Computed values

* Sc4Ga2O, (100) film, about 8 Å thick (on the ordered crystal's own axes): hybrid DFT (HSE06) electronic DOS in a window of about ±0.2 eV centered on the Fermi energy 0.517 states/eV per atom
* CaGePt(001) surface [P21/c], 10.5 Å film: hybrid DFT (HSE06) electronic DOS in a window of about ±0.2 eV centered on the Fermi energy 0.396 states/eV per atom
* CoRh4V4 [I4/mmm], gold-for-rhodium substitution, 1 in 12: SG4 (remark: doubtful: it includes the strain energy of another functional's geometry) substitution energy 1.03 eV
* Na3GaH6 [Fm-3m]: SG4 Γ-point frequency of the computational cell's topmost phonon branch 1635 cm^-1, ν (Hill average) 0.377, longitudinal sound velocity vl (polycrystalline) 4.481 km/s, isotropic aggregate VS 1.993 km/s, θD from elastic constants 295.7 K
* FeGa6Y2 [Fm-3m]: hybrid DFT (HSE06) (remark: doubtful: it includes the strain energy of another functional's geometry) E_form -0.51 eV per atom
* Ga3Zn7 [P-1], neutral zinc vacancy defect (site 3 of 4), 30-atom cell, Ga-rich: vdW-DF-cx (remark: doubtful: it includes the strain energy of another functional's geometry) E_form 0.45 eV
* Mo5S3Se7 [Cm]: HSE06+D3(BJ) calculated smallest valence-to-conduction band gap at the same k-point 1.844 eV, directional harmonic mean hole mass ⟨1/mh*⟩⁻¹ 0.792 mₑ
* Ge3Y5 [P63/mcm], silicon-for-germanium substitution, 1 in 12: DFT (r2SCAN) electronic DOS in a window of about ±0.4 eV centered on the Fermi energy 0.531 states/eV per atom